First-principles data

compound, case, functional, remark, separation between the Zn under attack and the departing O [angstrom], distance between the attacked Zn and the attacking H of the molecule [angstrom], distance between the attacking H of the molecule and the transferred H [angstrom], O···H distance (leaving atom to transferred atom) [angstrom]
amorphous InGaZnO4, "reaction Zn-O + H2 → Zn-H + H-O of one molecule with one Zn-O bond, at one 1.99 Å bond picked as typical, with the attacked Zn bonded to 4 O, and the leaving O to 3 Zn and 1 In at angles of 107°, 108° and 126° to the bond, in the product", r²SCAN+rVV10, a learned potential made the glass; other bonds change too; reducing the cations instead may be far more favourable, 2.70, 1.72, 1.36, 1.00